Relaxed structures from a DFT study of interstitial N near the interface of amorphous HfO2 on amorphous In3GaZn2O8

They can include metastable forms and reference structures, such as a clean host or a free molecule. Learned potentials proposed many of the starting structures, and made any amorphous part.

A periodic cell (Ga10Hf40In30NO160Zn20, charge +2, net moment 1 μB), relaxed in HSE06:
261
Lattice="11 0 0 0 11 0 0 0 26.6804" pbc="T T T"
In 1.747 9.236 0.194
O 4.415 5.605 0.294
O 4.253 0.096 0.617
O 3.517 8.211 0.625
Ga 0.816 4.114 0.73
In 9.627 1.873 0.88
O 10.468 5.529 0.902
Zn 4.86 1.862 1.108
O 0.348 7.865 1.116
N 6.366 8.947 1.059
O 7.23 9.953 1.071
O 6.996 5.608 1.656
In 9.874 9.432 1.758
O 0.855 10.318 1.77
O 1.929 5.091 1.93
O 0.499 2.707 1.97
In 3.657 6.439 2.022
In 4.445 9.583 2.123
O 8.812 7.66 2.344
O 9.184 0.336 2.395
Zn 5.954 4.171 2.374
In 8.917 5.3 2.381
Ga 0.716 6.482 2.36
Zn 7.207 0.472 2.456
In 1.699 1.054 2.47
O 3.463 2.189 2.54
O 6.313 2.293 2.473
Zn 6.898 7.516 2.542
O 9.056 3.22 2.745
O 5.003 7.69 3.054
O 2.117 7.391 3.155
O 2.982 10.482 3.317
Zn 2.993 3.88 3.361
O 4.599 5.012 3.439
O 5.721 10.697 3.506
O 10.588 5.842 3.659
Zn 4.282 0.977 3.938
Zn 7.692 2.537 3.981
In 10.927 3.549 4.029
In 1.558 9.14 3.964
O 10.435 9.222 3.957
O 0.605 1.361 4.321
O 7.962 5.64 4.292
In 9.205 7.449 4.544
In 9.888 0.176 4.552
O 7.123 8.09 4.645
O 1.818 3.963 4.84
In 5.483 6.534 4.831
O 7.925 0.684 4.851
In 6.542 9.897 5.342
O 3.456 1.353 5.58
O 7.019 3.095 5.701
O 9.743 3.653 5.681
Ga 8.05 4.671 5.881
O 3.677 6.844 5.863
O 1.807 9.11 5.987
In 1.503 1.211 6.308
In 2.512 5.164 6.379
O 6.266 5.492 6.379
O 4.683 9.667 6.373
O 10.642 0.069 6.53
O 9.77 7.936 6.469
Ga 3.337 8.411 6.758
Zn 5.464 3.538 6.943
Ga 4.212 0.375 6.984
In 7.593 1.411 6.952
Zn 0.168 9.167 7.013
O 7.433 10.337 7.154
O 5.55 1.524 7.417
O 8.737 5.304 7.492
O 0.915 5.528 7.55
O 3.796 4.182 7.583
In 10.495 3.965 7.72
O 2.661 0.27 7.916
Ga 9.096 7.057 7.909
O 0.826 2.292 7.957
O 9.05 2.279 8.067
Zn 6.444 5.979 8.22
O 2.965 8.061 8.535
In 10.28 0.576 8.604
O 7.503 7.582 8.694
O 6.329 4.009 8.815
O 0.444 9.742 8.879
Zn 1.374 6.689 9.074
In 7.007 9.658 9.081
O 10.343 7.034 9.265
Zn 2.067 2.012 9.44
Zn 5.417 1.305 9.469
In 4.33 4.414 9.633
In 2.54 9.868 9.568
O 4.97 10.38 9.55
O 7.288 1.21 9.714
O 9.017 10.042 9.723
In 8.01 3.322 9.781
O 10 4.22 9.812
O 5.333 6.338 9.815
O 3.965 2.413 9.915
O 2.668 5.653 10.24
Ga 10.454 8.788 10.29
O 10.414 1.212 10.543
O 1.251 7.979 10.744
O 2.264 0.488 10.785
Ga 9.764 5.904 10.775
In 3.785 7.317 10.757
In 6.978 7.051 11.087
O 6.571 9.049 11.113
O 1.627 2.995 11.197
O 7.98 5.264 11.152
In 8.517 0.572 11.258
O 9.132 7.663 11.329
O 3.508 9.152 11.546
Ga 5.124 10.124 11.551
In 10.603 3.038 11.653
O 8.503 2.689 11.784
Zn 0.719 0.377 11.895
In 3.557 1.919 11.967
O 4.041 4.065 12.07
In 2.036 4.816 12.099
O 10.865 5.251 12.147
O 10.779 9.68 12.092
O 5.414 0.874 12.197
O 5.241 6.799 12.483
In 1.317 8.315 12.811
Zn 8.079 4.237 12.894
O 8.005 10.648 12.983
In 9.097 8.786 13.106
O 10.812 1.498 13.203
Ga 4.974 5.124 13.21
O 2.315 6.495 13.373
O 2.625 1.018 13.603
O 6.4 4.125 13.718
O 5.204 9.856 13.652
O 1.207 3.898 13.93
O 10.653 7.545 13.908
O 7.66 7.622 13.954
Zn 5.807 8.026 13.974
Hf 6.4 0.37 14.208
Hf 0.053 5.628 14.349
O 9.255 4.631 14.368
Zn 3.392 10.362 14.351
Hf 1.2 2.034 14.717
O 2.252 8.761 14.688
Zn 9.85 0.701 14.773
O 5.226 1.915 15.028
O 4.36 5.281 14.97
Hf 3.149 6.932 15.337
O 8.16 0.242 15.387
O 0.579 0.004 15.468
Zn 8.286 6.716 15.492
O 10.418 2.426 15.717
Hf 5.877 3.861 15.689
O 4.889 7.984 15.681
O 1.506 5.847 15.868
O 10.018 5.953 16.241
O 5.899 10.773 16.178
O 2.455 2.388 16.288
O 7.552 2.711 16.263
O 7.056 5.367 16.337
O 3.226 10.692 16.304
Hf 9.228 3.909 16.361
Hf 1.448 9.696 16.674
Hf 4.379 1.247 16.794
O 7.679 7.923 17
Hf 5.877 8.936 17.23
Hf 7.843 0.846 17.278
O 4.832 3.357 17.318
O 2.556 7.755 17.262
O 10.864 8.253 17.311
O 0.025 4.049 17.634
Hf 0.61 6.343 17.621
O 9.603 10.678 17.82
Hf 1.816 3.137 18.002
O 8.587 4.565 18.205
O 5.985 1.26 18.269
Hf 7.051 5.971 18.323
O 5.316 7.296 18.332
Hf 9.124 8.746 18.276
O 7.308 10.024 18.441
O 9.02 1.956 18.547
O 1.783 10.296 18.534
O 3.36 1.882 18.678
O 2.155 5.042 18.662
O 4.736 9.771 18.776
O 0.703 1.889 19.148
Hf 3.512 8.102 19.129
Hf 5.234 2.951 19.379
Hf 9.951 3.619 19.436
O 6.059 4.741 19.441
O 8.337 7.123 19.407
O 10.678 5.864 19.482
Hf 10.061 0.438 19.683
O 1.511 7.647 19.696
Hf 2.589 0.49 20.003
O 10.131 9.196 19.997
Hf 6.269 10.992 20.078
O 6.782 2.164 20.529
Hf 1.599 5.732 20.547
O 3.71 6.595 20.497
O 4.564 0.987 20.689
O 8.704 4.504 20.782
O 3.044 9.539 20.783
O 8.255 10.872 20.799
O 0.565 3.982 20.898
O 0.7 0.049 20.959
O 9.739 2.068 21.008
O 4.295 3.646 21.07
Hf 9.366 6.356 21.07
Hf 0.835 8.976 21.189
O 2.357 1.878 21.588
O 6.043 9.713 21.661
O 0.217 6.914 21.871
Hf 0.461 2.229 22.01
Hf 7.51 3.328 21.966
Hf 4.497 5.47 22.03
O 8.102 7.672 21.95
O 6.501 5.092 22.383
O 2.394 5.585 22.42
Hf 8.236 9.617 22.395
Hf 4.13 2.151 22.578
Hf 4.203 9.175 22.556
O 10.314 9.342 22.725
O 2.138 8.505 22.831
O 5.024 7.287 23.035
O 4.064 0.096 23.122
O 8.961 5.529 23.089
O 6.097 2.321 23.212
O 0.559 0.791 23.565
O 8.544 2.817 23.638
O 4.134 4.11 23.568
Hf 7.283 6.671 23.595
O 0.312 3.294 23.746
Hf 1.44 6.815 23.674
O 7.285 8.722 24.099
O 8.762 10.804 24.077
Hf 10.731 10.267 24.542
O 3.202 1.978 24.585
Hf 9.625 4.3 24.598
O 4.119 9.124 24.707
O 0.058 5.866 24.874
O 5.91 5.981 25.016
O 2.938 6.261 24.958
O 6.051 0.324 25.128
Hf 7.026 2.247 25.079
O 0.627 8.38 25.142
Hf 3.981 0.119 25.177
Hf 1.083 1.964 25.17
O 8.496 6.472 25.439
Hf 3.863 4.194 25.509
Hf 4.5 7.319 25.528
Hf 7.596 10.11 25.58
O 1.986 10.812 25.564
O 8.024 3.856 25.869
O 10.747 0.712 26.091
O 5.351 2.954 26.193
O 10.614 3.244 26.199
Hf 10.216 7.161 26.159
O 2.163 3.494 26.293
O 9.427 9.187 26.268
Zn 7.044 5.414 26.445
O 8.01 1.112 26.467
O 6.286 8.482 26.514

A periodic cell (Ga10Hf40In30NO160Zn20, charge +2, net moment 1 μB), relaxed in HSE06:
261
Lattice="11 0 0 0 11 0 0 0 26.6804" pbc="T T T"
In 1.64 9.277 0.266
O 5.099 -0.001 0.451
Zn 6.078 1.7 0.644
Ga 0.848 4.151 0.742
O 4.699 5.635 0.677
O 3.385 8.233 0.68
In 9.586 1.855 0.893
O 10.505 5.447 0.933
N 5.973 5.861 1.069
O 0.179 7.921 1.144
O 6.611 4.738 1.417
O 8.65 7.172 1.47
O 7.501 9.68 1.491
Zn 6.826 7.736 1.597
In 9.66 9.481 1.722
In 1.983 1.09 1.901
O 1.929 5.239 1.927
In 4.704 9.618 1.942
O 0.719 10.341 1.859
O 0.654 2.7 1.959
In 3.55 6.654 2.259
In 8.785 5.279 2.358
Ga 0.599 6.552 2.388
O 9.256 0.475 2.453
O 6.505 2.107 2.499
O 3.598 2.36 2.59
O 9.131 3.253 2.646
Zn 5.297 3.555 2.649
Zn 7.273 0.229 2.698
O 5.221 7.783 2.866
O 3.067 10.551 2.901
O 1.945 7.514 3.247
Zn 2.783 3.959 3.328
O 4.497 5.082 3.499
O 10.378 6.028 3.639
O 5.655 10.634 3.636
In 1.449 9.423 3.706
O 10.175 9.141 3.827
Zn 4.2 0.929 3.889
Zn 7.8 2.528 3.945
In 10.928 3.311 3.995
O 7.775 5.616 4.19
O 0.623 1.267 4.324
In 9.887 0.132 4.549
In 5.687 6.553 4.679
In 9.179 7.423 4.682
O 1.675 4.087 4.824
O 7.215 8.081 4.836
O 7.925 0.658 4.855
In 6.521 9.871 5.409
O 3.416 1.312 5.554
O 6.955 3.094 5.622
O 9.646 3.588 5.562
O 3.725 6.927 5.653
O 1.782 9.389 5.744
Ga 7.988 4.66 5.827
In 1.471 1.083 6.287
In 2.531 5.288 6.29
O 6.264 5.519 6.369
O 4.666 9.697 6.407
O 10.566 0.022 6.54
O 9.851 7.941 6.548
Ga 3.255 8.483 6.516
In 7.563 1.443 6.899
Zn 5.441 3.586 6.909
Ga 4.196 0.408 6.972
Zn 0.266 9.171 7.008
O 7.409 10.381 7.203
O 5.525 1.575 7.413
O 8.805 5.314 7.37
O 3.786 4.285 7.528
O 0.932 5.493 7.519
In 10.501 3.942 7.643
O 0.784 2.236 7.923
Ga 9.117 7.03 7.933
O 2.67 0.283 7.956
O 9.008 2.309 8.04
Zn 6.32 6.056 8.193
O 2.705 8.107 8.229
In 10.223 0.576 8.577
O 7.505 7.549 8.723
O 6.3 4.089 8.809
O 0.415 9.774 8.88
Zn 1.414 6.706 9.011
In 6.993 9.655 9.094
O 10.359 7.017 9.293
Zn 5.398 1.32 9.44
Zn 2.087 1.92 9.367
In 4.275 4.462 9.58
In 2.545 9.764 9.553
O 4.986 10.388 9.575
O 7.262 1.269 9.742
O 8.985 10.041 9.748
In 7.975 3.352 9.764
O 9.979 4.229 9.777
O 3.951 2.448 9.89
O 5.243 6.416 9.852
O 2.633 5.67 10.267
Ga 10.452 8.798 10.274
O 10.383 1.196 10.523
O 1.274 8.045 10.72
O 2.285 0.439 10.765
Ga 9.767 5.896 10.78
In 6.982 7.051 11.003
O 1.627 2.962 11.191
O 7.979 5.263 11.171
In 3.768 7.176 11.164
O 6.603 9.059 11.155
In 8.48 0.583 11.261
O 9.133 7.657 11.34
Ga 5.127 10.118 11.541
In 10.586 3.03 11.563
O 3.529 9.14 11.551
Zn 0.714 0.383 11.84
O 8.498 2.702 11.784
In 3.541 1.904 11.926
O 4.035 4.069 12.099
In 2.016 4.782 12.108
O 10.769 9.691 12.107
O 5.405 0.867 12.23
O 10.855 5.227 12.165
O 5.398 6.753 12.573
In 1.311 8.34 12.795
Zn 8.056 4.217 12.91
O 8.026 10.683 13.022
In 9.103 8.792 13.097
O 10.845 1.536 13.165
O 2.594 6.609 13.185
Ga 4.979 5.085 13.262
O 2.65 1.022 13.609
O 5.188 9.839 13.676
O 6.401 4.1 13.803
O 10.695 7.498 13.869
O 1.253 3.963 13.966
Zn 5.864 8.044 14.03
O 7.724 7.754 14.134
Hf 6.369 0.382 14.204
O 9.197 4.623 14.424
Hf 10.978 5.593 14.371
Zn 3.382 10.365 14.363
Zn 9.81 0.769 14.69
Hf 1.214 2.06 14.682
O 2.22 8.777 14.695
O 4.34 5.299 15.007
O 5.247 1.927 15.099
Hf 3.167 6.987 15.325
O 0.532 0.004 15.409
O 8.11 0.424 15.383
Zn 8.299 6.721 15.585
O 10.46 2.465 15.671
O 4.895 7.99 15.733
Hf 5.857 3.899 15.762
O 1.505 5.946 15.829
O 2.499 2.38 16.241
O 5.875 10.734 16.187
O 10.023 5.949 16.268
O 7.518 2.8 16.379
Hf 9.266 3.878 16.433
O 7.003 5.423 16.414
O 3.17 10.681 16.355
Hf 1.364 9.751 16.652
Hf 4.37 1.214 16.811
O 7.664 7.923 17.104
Hf 7.853 0.912 17.296
O 2.537 7.81 17.315
O 10.845 8.273 17.35
Hf 5.865 8.946 17.279
O 4.694 3.438 17.366
O 0.18 4.125 17.604
Hf 0.638 6.38 17.641
O 9.567 10.673 17.661
Hf 2.048 3.301 17.926
O 8.685 4.642 18.24
O 5.976 1.279 18.267
O 9.272 2.053 18.281
Hf 9.105 8.806 18.336
Hf 7.116 6.001 18.378
O 5.324 7.3 18.418
O 7.298 10.064 18.512
O 1.394 10.62 18.503
O 3.408 1.863 18.673
O 2.213 5.193 18.729
O 4.636 9.777 18.763
O 0.919 2.101 19.087
Hf 3.523 8.058 19.172
Hf 10.536 0.522 19.266
Hf 5.245 2.971 19.383
Hf 10.113 3.659 19.429
O 6.154 4.719 19.468
O 10.717 5.867 19.541
O 8.381 7.18 19.502
O 1.492 7.714 19.785
O 10.164 9.408 19.948
Hf 2.619 0.563 20.054
Hf 6.25 10.974 20.139
O 6.828 2.207 20.45
O 3.693 6.63 20.612
O 4.575 1.047 20.743
O 9.932 1.935 20.714
Hf 1.551 5.776 20.651
O 8.791 4.482 20.765
O 2.969 9.597 20.771
O 0.768 0.12 21.01
O 0.569 3.982 21.032
O 4.335 3.707 21.084
O 7.982 10.851 21.069
Hf 9.341 6.359 21.154
Hf 0.749 9.031 21.246
O 2.353 1.926 21.622
O 5.835 9.6 21.676
Hf 7.451 3.453 21.842
O 0.154 6.961 21.94
Hf 0.411 2.12 22.042
Hf 4.44 5.53 22.126
O 8.014 7.614 22.075
O 6.443 5.191 22.389
Hf 7.983 9.568 22.531
Hf 4.137 2.177 22.583
O 2.341 5.679 22.551
Hf 4.03 9.237 22.606
O 10.108 9.376 22.756
O 2.018 8.553 22.871
O 6.189 2.333 23.144
O 8.921 5.459 23.082
O 3.979 0.152 23.171
O 8.823 2.7 23.179
O 4.799 7.363 23.264
O 4.063 4.074 23.525
O 0.62 0.668 23.722
Hf 7.268 6.592 23.748
O 0.426 3.233 23.794
Hf 1.431 6.872 23.866
O 8.536 10.91 24.164
O 7.205 8.6 24.3
Hf 7.53 1.694 24.532
Hf 9.752 4.225 24.476
O 3.261 2.033 24.627
Hf 10.453 10.22 24.581
O 6.097 0.207 24.843
O 3.836 9.252 24.8
O 10.946 5.941 24.916
O 5.707 5.794 25.019
O 2.898 6.229 25.207
O 0.59 8.538 25.233
Hf 4.1 0.216 25.257
Hf 1.128 1.914 25.281
Hf 3.896 4.139 25.449
O 8.201 3.375 25.507
O 8.36 6.099 25.481
Hf 4.513 7.463 25.489
Zn 6.877 4.594 26.024
Hf 7.22 9.884 26.028
O 10.739 0.596 26.134
O 5.436 3.068 26.113
O 10.654 3.164 26.217
O 9.226 9.129 26.161
O 2.196 3.526 26.324
Hf 9.925 7.086 26.343
O 2.353 0.35 26.475
O 7.83 0.998 26.574
O 5.933 8.401 26.598

A periodic cell (Ga10Hf40In30NO160Zn20, charge +1, net moment 2 μB), relaxed in HSE06:
261
Lattice="11 0 0 0 11 0 0 0 26.6804" pbc="T T T"
O 6.01 8.213 0.001
In 1.686 9.344 0.252
O 5.018 10.95 0.525
O 4.565 4.547 0.598
N 4.501 5.782 0.612
Ga 0.815 4.135 0.733
O 3.376 8.238 0.736
In 9.529 1.855 0.942
O 10.47 5.481 0.889
Zn 5.021 1.819 1.131
O 0.264 7.876 1.138
O 7.015 5.435 1.501
O 7.475 9.625 1.453
Zn 6.915 7.575 1.703
In 9.629 9.408 1.805
O 1.96 5.202 1.885
O 0.695 10.292 1.875
O 0.563 2.752 1.98
In 4.723 9.55 1.968
Zn 7.188 0.399 2.208
In 1.735 1.054 2.276
O 8.79 7.451 2.301
O 3.519 2.171 2.439
In 8.865 5.265 2.408
Ga 0.624 6.484 2.372
In 3.53 6.703 2.375
O 9.207 0.439 2.468
O 6.384 2.342 2.452
Zn 5.957 4.2 2.538
O 9.084 3.201 2.751
O 5.271 7.739 2.898
O 3.052 10.445 3.004
Zn 3.02 3.873 3.24
O 1.9 7.413 3.368
O 4.575 5.114 3.49
O 5.756 10.747 3.5
O 10.535 5.771 3.671
In 1.443 9.333 3.777
Zn 4.221 0.879 3.877
O 10.277 9.208 3.942
Zn 7.694 2.429 3.96
In 10.97 3.524 4.02
O 0.681 1.288 4.265
O 7.849 5.597 4.298
In 9.887 0.209 4.522
In 9.136 7.439 4.527
O 1.873 4.019 4.744
In 5.725 6.597 4.777
O 7.945 0.693 4.94
O 7.191 8.101 4.954
In 6.578 9.966 5.312
O 3.445 1.328 5.526
O 7.023 3.087 5.685
O 9.77 3.613 5.668
O 3.751 6.932 5.667
O 1.81 9.371 5.813
Ga 8.066 4.631 5.888
In 1.508 1.075 6.271
In 2.581 5.252 6.252
O 4.696 9.724 6.313
O 6.273 5.486 6.413
O 10.603 0.057 6.511
O 9.853 7.859 6.458
Ga 3.304 8.491 6.545
Ga 4.232 0.411 6.939
Zn 5.475 3.586 6.913
Zn 0.202 9.155 6.94
In 7.596 1.431 6.97
O 7.4 10.369 7.2
O 5.539 1.575 7.422
O 3.802 4.254 7.534
O 8.789 5.264 7.484
O 0.993 5.49 7.5
In 10.561 3.943 7.683
O 2.716 0.281 7.939
O 0.835 2.222 7.926
Ga 9.139 7.017 7.892
O 9.059 2.298 8.086
Zn 6.378 6.03 8.221
O 2.825 8.089 8.277
In 10.287 0.57 8.572
O 7.545 7.543 8.733
O 6.317 4.062 8.842
O 0.441 9.743 8.83
Zn 1.46 6.711 8.987
In 7.016 9.637 9.079
O 10.388 7.013 9.262
Zn 5.412 1.305 9.438
Zn 2.13 1.91 9.364
In 2.577 9.764 9.536
In 4.297 4.45 9.576
O 4.999 10.372 9.58
O 7.278 1.25 9.73
O 9.019 10.032 9.735
In 8.014 3.35 9.761
O 10.041 4.218 9.801
O 3.976 2.438 9.908
O 5.279 6.399 9.863
Ga 10.48 8.786 10.246
O 2.658 5.66 10.268
O 10.418 1.181 10.526
O 1.295 8.038 10.705
O 2.306 0.424 10.757
Ga 9.807 5.895 10.765
In 7.017 7.046 11.003
In 3.795 7.174 11.139
In 8.507 0.568 11.241
O 1.653 2.947 11.204
O 8.02 5.259 11.165
O 6.63 9.053 11.151
O 9.17 7.651 11.329
Ga 5.147 10.106 11.536
In 10.614 3.016 11.573
O 3.548 9.128 11.566
Zn 0.742 0.37 11.848
O 8.522 2.69 11.774
In 3.56 1.896 11.937
O 4.049 4.057 12.112
In 2.037 4.774 12.111
O 10.798 9.68 12.1
O 5.42 0.852 12.23
O 10.884 5.232 12.168
O 5.416 6.747 12.569
In 1.332 8.324 12.785
Zn 8.075 4.208 12.897
O 8.051 10.681 13.01
In 9.128 8.788 13.086
O 10.851 1.52 13.167
O 2.605 6.593 13.192
Ga 4.995 5.083 13.261
O 2.65 1.005 13.606
O 5.205 9.829 13.681
O 6.417 4.086 13.784
O 10.711 7.493 13.87
O 1.254 3.942 13.967
Zn 5.878 8.033 14.029
O 7.742 7.744 14.114
Hf 6.384 0.369 14.202
O 9.215 4.603 14.413
Hf 10.989 5.583 14.365
Zn 3.393 10.351 14.364
Zn 9.811 0.747 14.686
Hf 1.213 2.041 14.689
O 2.233 8.761 14.691
O 4.359 5.288 15.008
O 5.25 1.908 15.081
Hf 3.172 6.971 15.328
O 8.12 0.379 15.382
O 0.532 10.983 15.404
Zn 8.306 6.72 15.576
O 10.452 2.44 15.679
Hf 5.875 3.873 15.745
O 4.902 7.978 15.726
O 1.504 5.93 15.828
O 2.492 2.376 16.244
O 5.882 10.73 16.192
O 10.019 5.934 16.264
O 3.166 10.677 16.349
O 7.53 2.765 16.361
Hf 9.262 3.87 16.428
O 7.03 5.395 16.391
Hf 1.365 9.727 16.65
Hf 4.38 1.204 16.813
O 7.661 7.903 17.099
Hf 7.854 0.877 17.297
O 4.73 3.39 17.341
O 2.538 7.802 17.307
O 10.839 8.248 17.345
Hf 5.858 8.936 17.284
O 0.145 4.094 17.609
Hf 0.627 6.354 17.642
O 9.564 10.643 17.672
Hf 2.006 3.257 17.939
O 8.662 4.607 18.243
O 5.993 1.258 18.277
O 9.232 2.007 18.333
Hf 9.104 8.775 18.344
Hf 7.113 5.992 18.361
O 5.322 7.302 18.413
O 7.294 10.034 18.517
O 1.387 10.579 18.498
O 3.4 1.842 18.662
O 2.191 5.158 18.701
O 4.62 9.779 18.749
O 0.875 2.048 19.076
Hf 3.508 8.058 19.178
Hf 10.502 0.484 19.305
Hf 5.259 2.964 19.368
O 6.109 4.734 19.424
Hf 10.077 3.627 19.451
O 10.694 5.835 19.535
O 8.374 7.147 19.506
O 1.481 7.689 19.771
O 10.164 9.368 19.949
Hf 2.611 0.507 20.026
Hf 6.265 10.963 20.15
O 6.81 2.202 20.493
Hf 1.544 5.741 20.627
O 3.688 6.602 20.565
O 4.567 1.009 20.718
O 9.912 1.913 20.77
O 8.763 4.435 20.796
O 2.976 9.565 20.778
O 0.759 0.072 21.006
O 4.279 3.689 21.009
O 0.569 3.951 21.007
O 8.003 10.819 21.061
Hf 9.322 6.32 21.172
Hf 0.74 8.992 21.263
O 2.333 1.883 21.561
O 5.847 9.598 21.694
Hf 7.468 3.375 21.95
O 0.154 6.926 21.92
Hf 0.417 2.087 22.06
Hf 4.469 5.51 22.067
O 8.017 7.593 22.087
O 6.453 5.133 22.377
Hf 4.123 2.151 22.495
O 2.366 5.62 22.499
Hf 7.958 9.564 22.566
Hf 4.057 9.229 22.664
O 10.088 9.34 22.764
O 2.049 8.524 22.87
O 8.898 5.401 23.113
O 4 0.158 23.18
O 6.131 2.259 23.17
O 4.829 7.309 23.236
O 8.724 2.638 23.371
O 4.127 4.051 23.448
O 0.539 0.631 23.702
O 0.32 3.187 23.796
Hf 7.266 6.562 23.761
Hf 1.502 6.814 23.829
O 8.502 10.885 24.21
O 7.185 8.543 24.306
O 3.054 2.043 24.436
Hf 9.66 4.166 24.545
Hf 10.386 10.206 24.595
Hf 7.345 1.704 24.761
O 0.02 5.864 24.849
O 3.944 9.254 24.82
O 6.118 0.039 24.862
O 5.799 5.79 25.084
O 2.923 6.22 25.143
O 0.599 8.476 25.221
Hf 4.142 0.34 25.26
Hf 1.038 1.835 25.292
Hf 3.807 3.818 25.33
O 8.49 6.251 25.504
Hf 4.543 7.434 25.492
O 7.961 3.512 25.583
O 5.106 2.363 25.911
Hf 7.238 9.792 26.053
O 10.701 0.539 26.162
O 10.539 3.135 26.241
O 2.075 3.471 26.248
Hf 10.182 7.119 26.203
O 9.255 9.044 26.18
O 2.322 0.306 26.314
Zn 7.086 5.03 26.337
O 7.839 0.922 26.664
